magnesium indium telluride in #82, silver interstitial; r2SCAN+rVV10; M_tot(host cell + one Ag atom) − M_tot(host cell) 0.00 μ_B
Sn₂InCd₄Li₈SbTe₁₆ in #6, silver interstitial; r2SCAN; M_tot(host cell + one Ag atom) − M_tot(host cell) 0.00 μ_B
Ba3In2N4 in C2/c, interstitial Ag; r2SCAN; M_tot(host cell + one Ag atom) − M_tot(host cell) 0.00 μ_B